Simulation summary

| crystal | case | method | remark | energy relative to the bulk monoclinic (P21/c) phase and free H2O at 0 K [meV per cation] |
|---|---|---|---|---|
| slab model of the tetragonal Hf0.5Zr0.5O2 (110) surface (P42/nmc, free-standing, 6 cation layers) | indices defined for lattice constants 3.6, 3.6, 5.2 Å, hafnium and zirconium occupying alternate planes, double-sided adsorption with 1 H2O per side in a 26 Å² cell | LDA on r2SCAN+rVV10 geometries | not checked against measurements; it may have no barrier to the lower form; only metastable | 272.4 |